Calculated properties

HSE06+D3 gives FeF3·2H2O (space group C2/m, No. 12) a calculated band gap of 5.03 eV.

HSE06 predicts that LiSrSb (space group Pnma) has a calculated band gap of 1.18 eV.

r²SCAN gives Ba2 Ce1 O6 Sb1 (space group C2/m, No. 12) a calculated band gap of 1.03 eV.

HSE06 predicts that Bi2 Ni5 O12 (space group C2/m, No. 12) has a calculated band gap of 1.51 eV.

r²SCAN+U predicts that As2 F7 La3 Mn2 (space group Amm2, No. 38) has a calculated band gap of 1.56 eV.

HSE06 gives Na3 S2 Se1 (space group P-62m, No. 189) a calculated band gap of 1.16 eV.

r²SCAN+rVV10 gives Ag2 Hg1 O2 (space group C2/c, No. 15) a calculated band gap of 0.19 eV.

DD-r²SCANH with spin-orbit coupling gives CsPO3 (space group C2221) a calculated band gap of 9.47 eV.